DFT results

BeK2SiH6 (P3m1)
functional: GW (G0W0 from r2SCAN)
theoretical VBM–CBM gap: 5.84 eV

AlSi4C4N (Cmc21)
functional: GW (G0W0 from r2SCAN)
theoretical VBM–CBM gap: 3.83 eV

AgHf2Te (P4/nmm)
functional: r2SCAN
theoretical VBM–CBM gap: 0.00 eV

CoRe3Si4 (R3)
functional: r2SCAN
theoretical VBM–CBM gap: 0.00 eV

Hg(NO3)I (Pnma)
functional: r2SCAN+D4
theoretical VBM–CBM gap: 2.83 eV

SrLaAsTe (R3m)
functional: HSE06+D3
theoretical VBM–CBM gap: 1.20 eV

IrTbSe3 (Pnma)
functional: HSE06
remark: 4f levels left out
theoretical VBM–CBM gap: 0.97 eV

CsC6 (P6/mmm)
functional: r2SCAN
theoretical VBM–CBM gap: 0.00 eV